{"formula": "SrAg3", "sg": "Pnma", "xc": "r2SCAN", "ΔHf [eV/atom]": -0.2}